{"compound": "isolated Zn atom on F–Si(111) with one F bonded to every outermost Si atom", "method": "r²SCAN+rVV10", "remark": "an idealized termination", "shortest adatom–F bond length at the global-minimum site [Å]": 3.35, "elevation above the unadsorbed surface's outermost atom at the energetically lowest site [Å]": 2.48, "Bader charge q in the most favorable site [e]": 0.06, "abs(m_s) of the adatom from Hirshfeld partitioning, lowest-energy adsorption site [μ_B]": 0.00}